Calculated properties

| crystal | case | theory | remark | result |
|---|---|---|---|---|
| methylated silica glass (SiCOH) with three Si atoms for every two methyl groups (simulation cell Si27C18O45H54) | reaction Si-O + HCl → Si-Cl + H-O of one molecule with one Si-O bond, one 1.63 Å bond in a 140° Si–O–Si bridge, selected for low TS energy, attack at the Si center bearing 3 O and 1 C, leaving O shared by 2 Si, evaluated with the still intact molecule next to the bond | r2SCAN+rVV10 | the glass is a bond-switching model | Si–O distance for the scissile bond (attacked to departing atom) 1.65 Å; separation between the Si under attack and the incoming molecule's Cl 3.90 Å; Cl(molecule)–H(transferred) distance 1.30 Å; distance between the leaving O and the transferred H 1.93 Å |
| amorphous SiO2 of ordinary density, built by bond switching | reaction Si-O + NH3 → Si-NH2 + H-O of one molecule with one Si-O bond, at one 1.63 Å bond picked for a low transition state, with the attacked Si bonded to 4 O, and the leaving O to 2 Si at an angle of 133° to the bond, with the molecule beside it, before it reacts | r2SCAN+rVV10 | the glass is a bond-switching model; other bonds change too | Si–O distance for the scissile bond (attacked to departing atom) 1.64 Å; separation between the Si under attack and the incoming molecule's N 5.15 Å; N(molecule)–H(transferred) distance 1.02 Å; distance between the leaving O and the transferred H 4.31 Å |